DFT results

wurtzite CdSe by r2SCAN0 → theoretical band gap E_g 2.55 eV; vs experiment: band gap 1.7 eV (hexagonal)
CoCu5Sn6 (R-3) by HSE03 → theoretical band gap E_g 0.00 eV
CdIn2GeAs4 (100) (I-42m), t_film = 15.1 Å by HSEsol → theoretical band gap E_g 0.00 eV
Ni6GeTe2 (I4mm) by r2SCAN meta-GGA → theoretical band gap E_g 0.00 eV